Formula  Symmetry  Case  Theory  Remark  Result
amorphous mixed oxide of indium, gallium and zinc in the atomic proportions 5:1:3  -  O atom (bonded to 2 In and 2 Zn at 1.90 to 2.19 Å), defect-free, quenched sample 1  r2SCAN meta-GGA  such values missed their lab check; a learned potential made the glass  quadrupole coupling C_Q of ¹⁷O 1.39 MHz; field-gradient asymmetry η 0.81
c-BP  -  point defect F_P, charge +1, 1 unpaired electron, F relaxed off the site, no free-carrier scattering  PBEsol (partly with r2SCAN force constants) + T-matrix and Boltzmann transport  the same calculation in r2SCAN missed its lab check on dopants that give free carriers; leaves out scattering by the defect's spin or reorientation; rough, as it's largely extrapolated to long waves; from a small supercell, whose images affect the defect strongly  lattice thermal conductivity at 300 K (1e21 defects/cm³) 41.7 W/(m K)
AuCu3-type Tl₃Y  Pm3̄m, no. 221  r2SCAN structure  LAK + Boltzmann transport with a constant mean free path  not checked against measurements  transverse orbital magnetoresistance Δρ/ρ (averaged over three axes, with field times mean free path at 100 T nm) 3.5 %; transverse orbital magnetoresistance Δρ/ρ (averaged over three axes, with field times mean free path at 1000 T nm) 56 %; longitudinal orbital magnetoresistance Δρ/ρ (averaged over three axes, with field times mean free path at 100 T nm) 1.9 %; longitudinal orbital magnetoresistance Δρ/ρ (averaged over three axes, with field times mean free path at 1000 T nm) 30 %
reaction Mo(N(CH3)2)4* → Mo(CH3NCH2)(N(CH3)2)3* + H* on Mo(110) precovered with 11.4 H per nm²  -  1.75 nm² cell  optB88-vdW//rev-vdW-DF2  the same calculation in rev-vdW-DF2 missed its lab check on clean surfaces' barriers  activation barrier from the adsorbed reactant 0.71 eV; energy of the transition state relative to the gas-phase reactant -2.24 eV; energy of the transition state less that on the clean surface, both relative to the gas 1.29 eV
gas-phase dissociative ionization e⁻ + SiCl2(OtBu) → SiCl2⁺ + OtBu + 2 e⁻  -  -  ωB97M-V//ωB97X-D3(BJ)  not checked against measurements  thermochemical threshold energy at 0 K 12.58 eV
a 4-atom Cu cluster on bare θ-TaN(0001), ending in Ta  -  lowest form found, unreacted with the surface  DFT (PBEsol)  the same calculation in r2SCAN+rVV10 missed its lab check  binding energy per atom against isolated adatoms (positive if bound) 0.20 eV; energy to detach one atom as an isolated adatom 0.31 eV; energy per atom relative to the bulk metal -0.21 eV; binding energy per atom against free atoms (positive if bound) 4.29 eV; energy to split into adsorbed clusters of 2 and 2 atoms 0.51 eV
amorphous SiO2 with 4.1 OH per nm²  -  reaction O-H* + AlEt3 → O-AlEt2* + C2H6 (AlEt3 = triethylaluminium), 1.45 nm² cell  r2SCAN+rVV10  one patch of a glass that a learned potential made; the slab has a lower form  length of the new Al-O bond in the product 1.84 Å
α-In₂Se₃-type Ga₂S₃ monolayer  -  at -4% biaxial strain, in a form with sixfold metals and the middle anion moved along a lattice vector, on the polar form's lattice  r2SCAN+rVV10  not checked against measurements  energy relative to the polar form 111.34 meV per 5-atom cell
C dangling bond with three Si neighbors and an added H atom near the polar 4H-SiC/SiO₂ interface in model 3  -  0.9 Å into the 4H-SiC from interface 2, the C face, (000-1), of 4H-SiC against SiO2  r2SCAN meta-GGA  one site in one model; a lower structure may be missing; the same calculation in HSE06 missed its lab check  binding energy (positive if bound) relative to interstitial H 5.0 Å into the 4H-SiC (Fermi level at the VBM of 4H-SiC) 2.99 eV; binding energy (positive if bound) relative to interstitial H 5.0 Å into the 4H-SiC (Fermi level at mid-gap of 4H-SiC) 4.29 eV; binding energy (positive if bound) relative to interstitial H 5.0 Å into the 4H-SiC (Fermi level at the CBM of 4H-SiC) 2.10 eV
gas-phase negative ion formation via e⁻ + IrH₃ → IrH₂⁻ + H  -  -  r2SCAN-D4//ωB97X-D3(BJ)  not checked against measurements; a ground state's spin is unsure  thermochemical threshold energy at 0 K 2.29 eV
Si₂H₆(ads) → 2 SiH₃(ads) on Ru(0001) with 11.8 preadsorbed Si atoms per nm²  -  1.02 nm² cell  RPBE//rev-vdW-DF2  the surface itself rearranges; the layer rearranges into a lower form than its reference; the layer has a lower arrangement that the search missed; a lower path, on which other bonds change too, may exist  reverse activation barrier from the separately adsorbed products 2.51 eV
amorphous indium-gallium oxide (3:1 In:Ga)  -  In atom (bonded to 6 O; 3.91 Å from the defect) at an O vacancy holding two H (charge +2; as one H on metal and a hydroxyl; the missing O was bonded to 1 In and 2 Ga; nearest metals Ga at 1.7 Å, Ga at 2.2 Å, In at 2.4 Å, In at 3.2 Å and Ga at 3.4 Å)  LAK on r2SCAN geometries  such values missed their lab check, which had only other elements; a learned potential made the glass; includes a lasting rearrangement of the glass  quadrupole coupling C_Q of ¹¹⁵In -175 MHz
3C-SiC (F-43m) containing 3.0×10²¹ cm⁻³ of substitutional Sb_Si (6.25% of the Si sublattice)  -  periodic array of neutral dopants, at the undoped r2SCAN lattice, no spin-orbit coupling  TASK on r2SCAN geometries  the same calculation in HSE06 missed its lab check  optical effective mass (undoped host with as many electrons in rigid bands) 0.385 m_e; unscreened plasma energy (undoped host with as many electrons in rigid bands) 3.29 eV
slab model of the antipolar orthorhombic Pbca Hf₀.₅Zr₀.₅O₂ (201) surface (free-standing, 7 cation layers)  -  indexed on a 10.0 × 5.2 × 5.1 Å cell, Hf and Zr in alternate planes, bare  r2SCAN+rVV10  not checked against measurements  mean bond length in cation layer 1 (counted from the face with the higher vacuum level) 2.054 Å; mean bond length in cation layer 2 (counted from the face with the higher vacuum level) 2.138 Å; mean bond length in cation layer 3 (counted from the face with the higher vacuum level) 2.159 Å; mean bond length in cation layer 4 (counted from the face with the higher vacuum level) 2.155 Å; mean bond length in cation layer 5 (counted from the face with the higher vacuum level) 2.155 Å; mean bond length in cation layer 6 (counted from the face with the higher vacuum level) 2.132 Å
hydroxylated (001) surface of anatase TiO₂, bearing 4.7 terminal OH groups per square nanometre  -  reaction O-H* + MoO2Cl2 → O-MoO2Cl* + HCl (first ligand exchange), 1.28 nm² cell  r2SCAN+rVV10  not checked against measurements; a more strongly bound state lies off this path  adsorption energy before reaction (negative if bound) -0.94 eV
hydroxylated monoclinic HfO2(-111), with 2.3 terminal OH and 2.3 bridging OH per nm²  -  C atom (bonded to O and Co) of intact adsorbed CoCp(CO)2, coverage 0.76 per nm²  r2SCAN on r2SCAN+rVV10 geometries  a bond of the surface opens; less sure, as electrons probably drifted into a level that the hole pulls down  Bader charge of C (with the core hole, counting its charge) 0.25 e; adsorbate's gain of Bader electrons with the core hole (which overstates the charge transfer) 0.25
amorphous In-Zn oxide (In:Zn = 2:1)  -  In atom (bonded to 6 O; 3.68 Å from the defect) at an O vacancy holding one H (charge +1; as H on metal; the missing O was bonded to 3 In and 1 Zn; nearest metals Zn at 2.2 Å, In at 2.2 Å, In at 2.3 Å, In at 2.3 Å and Zn at 3.4 Å)  HSE06 on r2SCAN geometries  such values missed their lab check, which had only other elements; a learned potential made the glass  quadrupole coupling C_Q of ¹¹⁵In 230 MHz
Y,Ta-codoped polar orthorhombic Hf₀.₅Zr₀.₅O₂ (Pca2₁) with 6.25% Y and 6.25% Ta on the cation sites  -  (001) film at -2% biaxial strain, one quasi-random Hf14Zr14Y2Ta2O64 cell, single domain, axis 1 the long one and 3 along the polarization as counted from fluorite  r2SCAN+rVV10  -  clamped-ion piezoelectric constant e33 0.68 C/m²; internal-strain part of the piezoelectric constant e33 -1.60 C/m²; clamped-ion elastic constant C33 454 GPa
hydroxylated wurtzite ZnO(10-10), with 3.0 terminal OH, 3.0 bridging OH and 3.0 H2O per nm²  -  surface Zn atom (bonded to 4 O; 2.6 Å below the surface's top heavy atom; one of 8 alike)  r2SCAN+rVV10  -  shortest bond length Zn-O 1.93 Å; longest bond length Zn-O 2.04 Å
amorphous indium-zinc oxide (5:1 In:Zn)  -  interstitial H (charge 0; as H on metal; nearest metals Zn at 1.7 Å, In at 2.1 Å, In at 3.0 Å, In at 3.1 Å and In at 3.2 Å)  HSE06 on r2SCAN geometries  not checked against measurements; a learned potential made the glass; the structure isn't a minimum in HSE06; this form is never the stable one in HSE06  standard deviation of the whole ESR pattern from In, Ga and H hyperfine splittings 28.3 mT; standard deviation of the whole ESR pattern from In, Ga and H hyperfine splittings (without the nucleus that adds most) 13.7 mT; participation ratio of the spin (as a share of a cell of about 170 atoms) 0.024
borophosphosilicate glass with three B and two P to 14 Si (modelled as Si28B6P4O75)  -  one Xe atom, at one cell's bottleneck, in a ring of 7 Si, 1 B and 8 O atoms, centred 1.62 Å from the nearest atom of the undisturbed glass, closest contact Xe to B 2.68 Å  r2SCAN on r2SCAN+rVV10 geometries  not checked against measurements; the glass is a bond-switching model  barrier to permeation (highest point of the easiest path through the glass, relative to the free gas) 3.37 eV; barrier to diffusion (highest point of the easiest path through the glass, relative to the lowest site) 3.27 eV
AlMeCl2 adsorbed on Si0.5Ge0.5(100)-(2×1), with one H on each dimer atom  -  coverage 0.82 per nm², intact  r2SCAN+rVV10  one random arrangement of the alloy  net Bader charge on the adsorbate -0.01 e; vacuum level shift on adsorption 0.19 eV
reaction Mo(N(CH3)2)2* + H* → Mo(N(CH3)2)* + HN(CH3)2* on Si-terminated hexagonal MoSi2(10-11)  -  -  harmonic transition-state theory on r2SCAN+rVV10//rev-vdW-DF2  the same calculation in rev-vdW-DF2 missed its lab check on barriers; a lower path, on which other bonds change too, may exist  log10 of the forward rate constant in s⁻¹ (200 °C, per site at unit coverages) -3.8; log10 of the forward rate constant in s⁻¹ (300 °C, per site at unit coverages) -0.7; log10 of the forward rate constant in s⁻¹ (400 °C, per site at unit coverages) 1.6; log10 of the backward rate constant in s⁻¹ (300 °C, per site at unit coverages) -0.9
gas-phase reaction TiCl4 + cyclo[CH2SiH2CH2SiH2] → Ti(CH2SiH2CH2SiH2Cl)Cl3  -  second reactant: a molecular model of a carbosilane ring of two Si; surface modeled: a low-k organosilicate  CCSD(T)//ωB97X-D3(BJ)  not checked against measurements  reaction enthalpy at 298 K -45.6 kJ/mol
WSi₂  I4/mmm, no. 139  freestanding 1.36-nm-thick (110)-oriented thin film, 6 atomic layers  RPBE on rescaled r2SCAN geometries  not checked against measurements  excess energy over the bulk crystal (0 K) 0.268 eV/atom; excess energy per nominal surface area (0 K) 2.14 J/m²
RuSi  Pm3̄m, no. 221  (111)-oriented surface, outer planes as cut: Si/Ru/Si/Ru at depths of 0.0/0.8/1.7/2.5 Å  r2SCAN+rVV10//rev-vdW-DF2  not checked against measurements  work function 5.12 eV
gaseous TaF3  -  -  ωB97M(2)//PBE0-D3(BJ)  -  energy of the triplet relative to the singlet 55.6 kJ/mol
the reaction Co(EtCp)2(g) + 2 SiH2I2(g) → CoSi2(s) + 2 cyclo[C(CHCH3)CHCHCHCH](g) + H2(g) + 4 HI(g)  -  -  optB88-vdW//rev-vdW-DF2  this method missed its lab check, putting depositions too far uphill  electronic reaction energy 3.20 eV; reaction free energy with each gas at 1 bar (200 °C) 0.22 eV; reaction free energy with each gas at 1 bar (300 °C) -0.30 eV; reaction free energy with each gas at 1 bar (400 °C) -0.83 eV
Rh adatom on a free-standing 1T-SnS₂ monolayer with a nearest-neighbour S divacancy across the layer, one vacancy in the top and one in the bottom face  -  -  RPBE on r2SCAN+rVV10 geometries  not checked against measurements  barrier to pass through the sheet from where it lands 1.93 eV
bond-breaking step that turns adsorbed SiH₃CH₂CHCH₂ into adsorbed SiH₂CH₂CHCH₂ plus hydrogen adatom on Co/Si-terminated CoSi(100)  -  -  rev-vdW-DF2  this method missed its lab check; the barrier may be too low, as DFT didn't follow the whole path; it probably has a faster way to split  activation barrier from the adsorbed reactant 0.24 eV; energy of the transition state relative to the gas-phase reactant -1.98 eV
gaseous GeCl2I2  -  name: dichlorodiiodogermane  binary-encounter-Bethe (BEB) theory on Hartree-Fock orbitals with an ωB97M-V threshold  not checked against measurements  total electron-impact ionization cross section at 10 eV 0.0206 Å²; total electron-impact ionization cross section at 12 eV 0.891 Å²; total electron-impact ionization cross section at 15 eV 3.66 Å²; total electron-impact ionization cross section at 20 eV 8.53 Å²; total electron-impact ionization cross section at 30 eV 14.3 Å²; total electron-impact ionization cross section at 50 eV 18.1 Å²
the reaction SiH2F2* → SiH2F* + F* on Si-terminated MnP-type RhSi(011) (axes b < a < c)  -  -  rev-vdW-DF2  this method missed its lab check; further bonds break past the saddle  activation barrier from the adsorbed reactant 0.35 eV; energy of the transition state relative to the gas-phase reactant -0.19 eV